Computed values

Q: What does rev-vdW-DF2 give for the CH3N(CH2)CH2/Pt(111) adsorption system?
A: The d_min(C–Pt), adsorbate C to surface Pt is 2.06 Å, the d_min(N–Pt), adsorbate N to surface Pt is 2.18 Å and the length of the C–N bond in the adsorbed state is 1.48 Å.